Calculated properties

We ran PET-OMAD-S (machine-learned potential) on Hf3ZrMo8 (space group No. 160) ((0001) in-plane biaxial strain of +1.6%) and found that its energy relative to the unstrained cell is 5.963 meV/atom and its mean in-plane stress, positive in tension is 3.432 GPa.
We ran PBEsol on YSc4InN6 (space group No. 38) ((001) biaxial strain, ε∥ = +2.4%, ε⊥ = 0) and found that its energy relative to the unstrained cell is 15.83 meV/atom and its mean in-plane stress, positive in tension is 7.651 GPa.